DFT results

YTi<sub>2</sub>N<sub>3</sub> (I4/mmm) | PET-OMAD-S (machine-learned potential) | elastic stiffness coefficient c<sub>44</sub>: 131.2 GPa | ν<sub>VRH</sub>: 0.213 | isotropic aggregate V<sub>P</sub>: 8.482 km/s | polycrystalline shear wave velocity: 5.119 km/s | θ<sub>D</sub>^el: 757.6 K
Pt<sub>7</sub>Pd<sub>2</sub> (P-62m) | PET-OMat-S (machine-learned potential) | elastic stiffness coefficient c<sub>44</sub>: 6.84 GPa | ν<sub>VRH</sub>: 0.449 | isotropic aggregate V<sub>P</sub>: 3.661 km/s | polycrystalline shear wave velocity: 1.111 km/s | θ<sub>D</sub>^el: 150.6 K